First-principles data

PBE predicts that Co4Mn2TiSb (space group No. 123) ((1,1) superlattice) has a net magnetic moment μ of 1.37 μB/atom.

PBE predicts that GdGeSn (space group No. 119) has a net magnetic moment μ of 2.34 μB/atom.

PBEsol predicts that CoPtNi (space group No. 44) has a net magnetic moment μ of 0.94 μB/atom.

PBEsol gives Fe2Pt4CuNi (space group Pmma) (2 + 2 superlattice) a net magnetic moment μ of 1.10 μB/atom.

r2SCAN+D3(BJ) gives a two-dimensional (2D) nanosheet of CoO2 (bilayer, 0° twist, O atop O) a net magnetic moment μ of 0.33 μB/atom.

PBE predicts that Mn6AgZnC2 (space group No. 123) has a net magnetic moment μ of 1.46 μB/atom.

PBE predicts that FeCoB2 (space group No. 57) ((2,2) superlattice) (remark: not the ground state) has a net magnetic moment μ of 0.25 μB/atom.

rev-vdW-DF2 gives MoVTe2Se2 (space group No. 156) a net magnetic moment μ of 0.13 μB/atom.

LAK gives Fe4PdPtNi2 (space group P4/mmm) (1 + 1 superlattice) a net magnetic moment μ of 1.75 μB/atom.

r2SCAN gives Fe4Sb2TeSe (space group No. 187) ((1,1) superlattice) a net magnetic moment μ of 0.99 μB/atom.

rev-vdW-DF2 gives MoVS2Se2 (space group No. 156) a net magnetic moment μ of 0.13 μB/atom.

PBEsol predicts that Fe2NiPt (space group Pmmm) has a net magnetic moment μ of 1.60 μB/atom.